Calculations on the reaction Al(CH3)3* → Al vacancy + Al(CH3)3(g) at a top Al atom (originally bonded to 5 F) on 5-fold site of α-AlF₃(01-12) (1.92 nm² cell) with rev-vdW-DF2//r2SCAN+rVV10 (remark: not checked against measurements; a state may be metastable; includes a rearrangement of the surface) yield an etch product desorption energy of 1.94 eV.
With HSE06-D3(BJ)//r2SCAN+rVV10, we obtain for the reaction Al(CH3CN)* + 3 F* → Al vacancy + AlF3(CH3CN)(g) at a top Al atom (originally bonded to 3 O and 3 F) on fluorinated α-Al2O3(0001), with 15.3 F per nm² (1.37 nm² cell) (remark: not checked against measurements; a state may be metastable) an etch product desorption energy of 2.07 eV.
Calculations on the reaction InCl2* + F* → In vacancy + InFCl2(g) at a top In atom (originally bonded to 3 O and 3 F) on fluorinated (111) facet of bixbyite In₂O₃ carrying 3.4 F per square nanometre (1.78 nm² cell) with HSE06-D3(BJ)//r2SCAN+rVV10 (remark: not checked against measurements; a state may be metastable) yield an etch product desorption energy of 5.84 eV.
Calculations on the reaction La(CH3)* + 2 Cl* → La vacancy + LaCl2(CH3)(g) at a top La atom (originally bonded to 8 Cl) on (10-10) facet of LaCl₃ (1.96 nm² cell) with r2SCAN+rVV10 (remark: not checked against measurements) yield an etch product desorption energy of 4.73 eV.
Calculations on the reaction Y(NH3)2* + 3 F* → Y vacancy + YF3(NH3)2(g) at a top Y atom (originally bonded to 8 F) on (010) facet of YF₃ (1.66 nm² cell) with RPBE//r2SCAN+rVV10 (remark: not checked against measurements; a state may be metastable) yield an etch product desorption energy of 1.51 eV.
With ωB97M-V//r2SCAN+rVV10, we obtain for the reaction Zr(py)* + 4 F* → Zr vacancy + ZrF4(py)(g) (py = pyridine) at a top Zr atom (originally bonded to 6 F) on (-111)-oriented β-ZrF₄ surface (1.80 nm² cell) (remark: not checked against measurements; a state may be metastable) an etch product desorption energy of 2.88 eV.
Calculations on the reaction Co(TMEDA)* + 2 Cl* → Co vacancy + CoCl2(TMEDA)(g) (TMEDA = tetramethylethylenediamine) at a top Co atom (originally bonded to 5 Cl) on (10-14) facet of CoCl₂ (1.49 nm² cell) with RPBE//r2SCAN+rVV10 (remark: not checked against measurements) yield an etch product desorption energy of -0.64 eV.
With HSE06-D3(BJ)//r2SCAN+rVV10, we obtain for the reaction Ga(OCH3)* + 2 F* → Ga vacancy + GaF2(OCH3)(g) at a top Ga atom (originally bonded to 3 F and 2 O) on surface-fluorinated β-Ga₂O₃(010), 11.6 F nm⁻² (1.37 nm² cell) (remark: not checked against measurements; the surface is metastable, as it has a lower form) an etch product desorption energy of 4.77 eV.
With r2SCAN+rVV10, we obtain for the reaction ZrH4* → Zr vacancy + ZrH4(g) at a top Zr atom (originally bonded to 6 F) on (100)-oriented β-ZrF₄ surface (1.54 nm² cell) (remark: not checked against measurements) an etch product desorption energy of 4.12 eV.
With ωB97M-V//r2SCAN+rVV10, we obtain for the reaction Ni(PF3)* + 2 Cl* → Ni vacancy + NiCl2(PF3)(g) at a top Ni atom (originally bonded to 5 Cl) on (10-14) facet of NiCl₂ (1.44 nm² cell) (remark: not checked against measurements; another spin state is close in energy) an etch product desorption energy of 3.58 eV.
With RPBE//r2SCAN+rVV10, we obtain for the reaction Cu(OCH3)* + Cl* → Cu vacancy + CuCl(OCH3)(g) at a top Cu atom (originally bonded to 4 Cl) on (001) facet of CuCl₂ (1.67 nm² cell) (remark: not checked against measurements; a lower magnetic state may exist; its electronic state is in doubt) an etch product desorption energy of 1.35 eV.
With HSE06-D3(BJ)//r2SCAN+rVV10, we obtain for the reaction Hf(NH3)* + 4 F* → Hf vacancy + HfF4(NH3)(g) at a top Hf atom (originally bonded to 6 F) on amorphous HfF₄ model (1.39 nm² cell) (remark: not checked against measurements; one site of one small amorphous model) an etch product desorption energy of 3.32 eV.
With RPBE//r2SCAN+rVV10, we obtain for the reaction Zn(CH3)* + F* → Zn vacancy + ZnF(CH3)(g) at a top Zn atom (originally bonded to 5 F) on (110) facet of ZnF₂ (1.65 nm² cell) (remark: not checked against measurements) an etch product desorption energy of 0.99 eV.
With RPBE//r2SCAN+rVV10, we obtain for the reaction Hf(dmae)* + 3 Cl* → Hf vacancy + HfCl3(dmae)(g) (dmae = 2-dimethylaminoethoxide) at a top Hf atom (originally bonded to 4 O and 3 Cl) on chlorinated m-HfO₂(-111) with 9.2 Cl/nm² (1.31 nm² cell) (remark: not checked against measurements; includes the strain of a crowded layer; may include a rearrangement of the surface) an etch product desorption energy of -0.15 eV.
Calculations on the reaction Hf(HCOO)4* → Hf vacancy + Hf(HCOO)4(g) at a top Hf atom (originally bonded to already come out onto the surface, 6.3 Å from its site, and has 6 F) on fluorinated m-HfO₂(-111) with 18.3 F/nm² (in a rebuilt form of the surface, 1.31 nm² cell) with HSE06-D3(BJ)//r2SCAN+rVV10 (remark: not checked against measurements; the surface has many rebuilt forms, and lower ones may exist; the surface is metastable, as it has a lower form) yield an etch product desorption energy of 4.38 eV.
Calculations on the reaction Mo(CO)* → Mo(CO)(g) at the added Mo atom (originally bonded to 4 Mo) on Mo(110) with an adatom (1.75 nm² cell) with rev-vdW-DF2//r2SCAN+rVV10 (remark: not checked against measurements) yield an etch product desorption energy of 6.94 eV.
With RPBE//r2SCAN+rVV10, we obtain for the reaction Mn(PMe3)2* + 2 Cl* → Mn vacancy + MnCl2(PMe3)2(g) at a top Mn atom (originally bonded to 5 Cl) on (10-14) facet of MnCl₂ (1.58 nm² cell) (remark: not checked against measurements; a state may be metastable) an etch product desorption energy of -0.15 eV.
With rev-vdW-DF2//r2SCAN+rVV10, we obtain for the reaction Sc(py)* + 3 F* → Sc vacancy + ScF3(py)(g) (py = pyridine) at a top Sc atom (originally bonded to 5 F) on ScF3(100) at its fivefold site (1.62 nm² cell) (remark: not checked against measurements; the vacancy's form may be peculiar to r2SCAN+rVV10) an etch product desorption energy of 5.16 eV.
With HSE06-D3(BJ)//r2SCAN+rVV10, we obtain for the reaction ZnI2* → Zn vacancy + ZnI2(g) at a top Zn atom (originally bonded to 4 F and 1 O) on fluorinated (10-10) facet of wurtzite-phase ZnO carrying 11.9 F per square nanometre (1.34 nm² cell) (remark: not checked against measurements; a state may be metastable; the surface is metastable, as it has a lower form) an etch product desorption energy of 2.47 eV.
Calculations on the reaction In(TMEDA)* + 3 F* → In vacancy + InF3(TMEDA)(g) (TMEDA = tetramethylethylenediamine) at a top In atom (originally bonded to 6 F) on (01-12) facet of InF₃ (1.17 nm² cell) with ωB97M-V//r2SCAN+rVV10 (remark: not checked against measurements) yield an etch product desorption energy of 4.66 eV.
With rev-vdW-DF2//r2SCAN+rVV10, we obtain for the reaction Al(PMe3)2* + 3 F* → Al vacancy + AlF3(PMe3)2(g) at a top Al atom (originally bonded to 4 F and 2 O) on amorphous AlOF model (in a rebuilt form of the surface, 1.39 nm² cell) (remark: not checked against measurements; a state may be metastable; one site of one small amorphous model) an etch product desorption energy of 3.36 eV.
Calculations on the reaction Ga(acac)3* → Ga(acac)3(g) at the added Ga atom (originally bonded to 6 F) on (01-12) GaF₃ with one additional GaF₃ unit (2.01 nm² cell) with rev-vdW-DF2//r2SCAN+rVV10 (remark: not checked against measurements; a state may be metastable; crowded by its periodic images) yield an etch product desorption energy of 2.12 eV.